DFT results

Task: estimate the r2SCAN meta-GGA result for BaZr4Si2 (#123).
Answer: heat of formation -0.41 eV per atom

Task: estimate the r²SCANh result for KGeH3 (#62).
Answer: computed band-gap energy 3.45 eV

Task: estimate the r²SCAN+rVV10 result for Si2O3I2 (#37).
Answer: cell volume per atom 26.9 A^3/atom

Q: What does r2SCAN meta-GGA give for La4CuMn3P3O4Te (#25)?
A: The volumetric mass density is 5.85 g/cm³, the decomposition energy (negative if stable) is 27 meV per atom and the cohesive energy Ec is 5.51 eV per atom.

Q: What does r2SCAN meta-GGA give for TiMnP (#62)?
A: The shear modulus G is 123 GPa and the modulus of elasticity is 295 GPa.

Task: estimate the r²SCAN+U+rVV10 result for VAsO4F (#19).
Answer: heat of formation -1.94 eV per atom

Task: estimate the r2SCAN meta-GGA result for Sr2YAlO5 (#12).
Answer: heat of formation -3.37 eV per atom

Task: estimate the the learned potential PET-MAD, at its own relaxed structure and not DFT's result for Mg3InN3 (R3m).
Answer: equilibrium volume predicted by a machine-learned interatomic potential 13.40 A^3/atom, formation energy from a machine learning potential at its own optimized geometries -0.573 eV per atom and formation energy with respect to competing phases, with relaxations and energies from the same ML interatomic potential 115 meV per atom

Task: estimate the r²SCAN+rVV10 result for HfWO5 (#14).
Answer: heat of formation -2.95 eV per atom

Q: What does r²SCAN+rVV10 give for AlCrO4F (#160)?
A: The volumetric mass density is 2.73 g/cm³, the decomposition energy (negative if stable) is 90 meV per atom and the cohesive energy Ec is 5.25 eV per atom.

Task: estimate the r2SCAN meta-GGA result for CoIrP (Pnma).
Answer: cell volume per atom 12.9 A^3/atom

Q: What does r²SCAN+rVV10 give for CuHfTaTe5 (#12)?
A: The cell volume per atom is 28.8 A^3/atom.